DFT results

Formula, System, Method, Remark, Binding energy relative to the free atom (positive = bound) [eV]
single Fe adatom on clean RuAl(110), adsorbed without reacting with the surface, RPBE, the same calculation in r2SCAN+rVV10 missed its lab check, 3.57
"a single Mn adatom on bare θ-TaN(0001), ending in Ta", unreacted with the surface, PBEsol, the same calculation in r2SCAN+rVV10 missed its lab check, 3.76
a single Bi adatom on β-Si3N4(10-10) with 4.5 NH2 and 4.5 NH per nm², unreacted with the surface, HSE06+D3(BJ)//r2SCAN+rVV10, the same calculation in r2SCAN+rVV10 missed its lab check, 0.50
single Zn adatom on clean NiAl(110), adsorbed without reacting with the surface, r2SCAN+rVV10, this method missed its lab check, 1.52
adsorbed Mo monomer on Si(100)-(2×1) with one H at each end of every surface dimer, including reactions with the surface, HSE06+D3(BJ)//r2SCAN+rVV10, "the same calculation in r2SCAN+rVV10 missed its lab check; an atom lies within the surface; it reacts with the surface, and a lower structure may well be missing", 3.46
one Mn atom adsorbed on (2×1)-O/W(110) with 1/2 ML O at 3-fold hollow sites, including reactions with the surface, r2SCAN+rVV10, "this method missed its lab check; it reacts with the surface, and a lower structure may well be missing", 2.72
one Ti adatom on hydroxyl-covered α-Al2O3(0001) with a bridging OH coverage of 15.3 per nm², including reactions with the surface, HSE06+D3(BJ)//r2SCAN+rVV10, "the same calculation in r2SCAN+rVV10 missed its lab check; includes the adatoms' reaction with the surface's H; it reacts with the surface, and a lower structure may well be missing", 5.82
single Bi adatom on clean MgO(100), adsorbed without reacting with the surface, PBEsol, the same calculation in r2SCAN+rVV10 missed its lab check, 0.54
a single Re adatom on Mo(110), unreacted with the surface, PBEsol, the same calculation in r2SCAN+rVV10 missed its lab check, 7.30
Sb_1 on Ag(111), adsorbed without reacting with the surface, RPBE, the same calculation in r2SCAN+rVV10 missed its lab check, 2.04
"single Sb adatom on hydroxylated monoclinic HfO2(-111), with 2.3 terminal OH and 2.3 bridging OH per nm²", adsorbed without reacting with the surface, rev-vdW-DF2, the same calculation in r2SCAN+rVV10 missed its lab check, 0.94
a single Co adatom on monolayer MoTe2, unreacted with the surface, HSE06+D3(BJ)//r2SCAN+rVV10, the same calculation in r2SCAN+rVV10 missed its lab check; an atom lies within the surface, 2.50